Calculated properties

clean W(110), reaction Mo(NtBu)2(NMe2)2 → Mo(NtBu)2(NMe2)* + NMe2* (Mo(NtBu)2(NMe2)2 = bis(tert-butylimido)bis(dimethylamido)molybdenum) at a full inhibitor layer of acetylacetone (enol) (bound by Hacac → C5H7O2* + ½ H2; 2.7 per nm²), 1.48 nm² cell / optB88-vdW//r2SCAN+rVV10 (remark: not checked against measurements; from a constrained structure, not a true saddle) / transition-state energy (relative to the separated reactants) 3.08 eV / activation barrier (from the adsorbed state) 4.16 eV / shift of the transition-state energy by the inhibitor (inhibited less uninhibited surface, each at its best site) 7.88 eV
amorphous Al2O3 with 7.2 OH per nm², reaction MoCl5 → MoCl4* + Cl* at a full inhibitor layer of ethanol (bound by EtOH + OH* → C2H5O* + H2O; 5.4 per nm²), less one molecule per cell,, 1.11 nm² cell / HSE06-D3(BJ)//r2SCAN+rVV10 (remark: not checked against measurements; from a constrained structure, not a true saddle; one patch of a glass that a learned potential made; the slab has a lower form; the true top may be higher) / transition-state energy (relative to the separated reactants) 1.12 eV / activation barrier (from the adsorbed state) 2.08 eV / shift of the transition-state energy by the inhibitor (inhibited less uninhibited surface, each at its best site) 3.08 eV
amorphous SiO₂ with 4.1 OH/nm², reaction [C6H4N3]* + HfCp(NMe2)3 → NMe2* + [C6H4N3]Hf(C5H5)(NMe2)2 (HfCp(NMe2)3 = (cyclopentadienyl)tris(dimethylamido)hafnium) at a full inhibitor layer of benzotriazole (bound by benzotriazole + OH* → C6H4N3* + H2O; 2.1 per nm²), less one molecule per cell,, 1.45 nm² cell / HSE06-D3(BJ)//r2SCAN+rVV10 (remark: not checked against measurements; an unconfirmed saddle; one patch of a glass that a learned potential made; the reference layer relaxed to a lower form; the slab has a lower form) / transition-state energy (relative to the separated reactants) -0.18 eV / activation barrier (from the adsorbed state) 0.83 eV
amorphous Si3N4 with 4.3 NH2 and 4.3 NH per nm², reaction N-H* + SiHCl3 → N-SiCl3* + H2, 1.16 nm² cell / rev-vdW-DF2//r2SCAN+rVV10 (remark: r2SCAN+rVV10 missed its lab check on barriers; its edge-sharing tetrahedra may be unusually reactive; one patch of a glass that a learned potential made; other bonds change too; the slab has a lower form) / transition-state energy (relative to the separated reactants) 0.07 eV
bare Ru(0001), reaction Hf(NMe2)4 → Hf(NMe2)3* + NMe2* (Hf(NMe2)4 = tetrakis(dimethylamido)hafnium) at a full inhibitor layer of hexamethyldisilazane (bound by SiMe3(NHSiMe3) → Si2C6H18N* + ½ H2; 1.9 per nm²), 1.57 nm² cell / r2SCAN+rVV10 (remark: not checked against measurements; an unconfirmed saddle; the inhibitors move aside, over an unknown barrier) / transition-state energy (relative to the separated reactants) 0.59 eV / activation barrier (from the adsorbed state) 1.29 eV / shift of the transition-state energy by the inhibitor (inhibited less uninhibited surface, each at its best site) 3.78 eV
clean Cu(111), reaction Ru(EtCp)2 → C14H17Ru* + H* (by C-H scission; Ru(EtCp)2 = bis(ethylcyclopentadienyl)ruthenium) at a full inhibitor layer of HCOOH (bound by HCOOH → CHO2* + ½ H2; 6.7 per nm²), 1.48 nm² cell / rev-vdW-DF2//r2SCAN+rVV10 (remark: not checked against measurements; an unconfirmed saddle; the inhibitors move aside, over an unknown barrier) / transition-state energy (relative to the separated reactants) 1.86 eV / activation barrier (from the adsorbed state) 2.71 eV / shift of the transition-state energy by the inhibitor (inhibited less uninhibited surface, each at its best site) 1.52 eV
amorphous HfO₂ with 6.7 OH/nm², reaction [I]* + HfCp(NMe2)3 → NMe2* + [I]Hf(C5H5)(NMe2)2 (HfCp(NMe2)3 = (cyclopentadienyl)tris(dimethylamido)hafnium) at a full inhibitor layer of iodoethane (bound by EtI → C2H5* + I*; 1.7 per nm²), 1.19 nm² cell / r2SCAN+rVV10 (remark: not checked against measurements; from a constrained structure, not a true saddle; one patch of a glass that a learned potential made) / transition-state energy (relative to the separated reactants) 0.14 eV / activation barrier (from the adsorbed state) 1.19 eV